La3AgGeS7 (P63) was studied in PBEsol, where its me* equals 0.94 m0.
A neutral aluminum-on-scandium antisite (Al_Sc) in Sc2AlN3 (I4/mmm) (supercell size: 30 atoms, reference: pure elements) was studied in PBE, where its defect formation energy equals 1.62 eV.